Calculated properties

According to DD-PBE0 on HSE06 geometries, La on Al's site next to Zr on Al's site in α-Al2O3 (R-3c) (charge +2, spin 1/2, about C1 symmetry, nucleus: O with 4 Al at 1.85 to 1.97 Å, 2.58 Å from the atom with the most spin) has a ¹⁷O isotropic hyperfine coupling constant of -3.74 MHz, a ¹⁷O dipolar hyperfine coupling T (A∥ = a_iso + 2T) of -4.33 MHz, a CQ(¹⁷O) of 2.19 MHz and a Voronoi spin population of the atom of 0.022 electrons.

According to PBEsol, anatase TiO2 with 3 P for Ti and 1 Li for Ti in 16 formula units (lowest arrangement found, stress-free, space group P1) (remark: not checked against measurements) has a min. optical phonon freq. at Γ (48 atoms/cell, no NAC) of 69 cm⁻¹ and a Gamma-point frequency of the top optical branch (48-atom cell, nonanalytic term omitted) of 1133 cm⁻¹.

At the CCSD(T)//ωB97X-D3(BJ) level, the homogeneous gas-phase protolytic reaction between SiBr₂Cl₂ and HCl producing SiBrCl₃ and HBr shows a ΔH_rxn at 298 K of -5.6 kJ/mol.

According to LAK on r²SCAN geometries, cubic ZnS:I (F-43m) with I_S on 1.56% of S sites, 4.0×10²⁰ cm⁻³ (without spin-orbit coupling, periodic arrangement of neutral dopant atoms, undoped bulk r2SCAN cell dimensions) (remark: the same calculation in HSE06 missed its lab check) has a Fermi level relative to the valence band maximum of 3.859 eV, an energy upshift ΔE of the fundamental absorption edge of 0.731 eV, an electron optical effective mass of 0.379 m_0 and an unscreened plasma frequency of 1.21 eV.

According to r²SCAN on r²SCAN+rVV10 geometries, the reaction Si-C + H2 → Si-H + H-C of one molecule with one Si-C bond in hydrogenated amorphous SiCN with 21 atomic percent hydrogen (simulated as Si₄₆N₃₂C₂₆H₂₈) (at a 1.96 Å scissile bond chosen as representative, where the attacked silicon has 3 N and 1 C ligands and the leaving carbon binds 4 Si, its other bonds at 111°, 122° and 127° to this one) (remark: not checked against measurements; the glass is a bond-switching model; this glass's gap and easiest reactions may be those of defects) has an initial-state energy (molecule next to the bond) referenced to the free gas and the bare glass of 0.21 eV.

At the r²SCAN+rVV10 level, the reaction MeOH → OMe* + H* (dissociative adsorption) on uncovered GaAs(110) surface (surface supercell of 1.35 nm²) shows a d(H-As) of the new bond, product of 1.54 Å and a d(O-Ga) of the new bond, product of 1.79 Å.

At the r²SCAN+rVV10//rev-vdW-DF2 level, CH₃(ad) on a Rh(211) slab preloaded with 1.7 acac ligands per nm² (1.78 nm² cell, acac: acetylacetonate) (remark: the same calculation in rev-vdW-DF2 missed its lab check on clean surfaces; the slab's lower magnetic state isn't used; the clean surface's cell may differ in width) shows a change in adsorption energy relative to the clean surface (positive = weaker binding) of 0.01 eV.

At the RPBE on rescaled r²SCAN geometries level, the Br interstitial in AlTiN₂ (No. 141) (host N forced off its site and replaced there by Br, exposed to 1 bar HBr + 1 bar H₂, compound formation suppressed) (remark: not checked against measurements; the small cell strains the interstitial, raising its energy) shows a log₁₀ solubility of Br (Br/host atomic ratio) at 100 °C of -141.1, a log₁₀ solubility of Br (Br/host atomic ratio) at 400 °C of -80.6 and a log₁₀ solubility of Br (Br/host atomic ratio) at 800 °C of -52.5.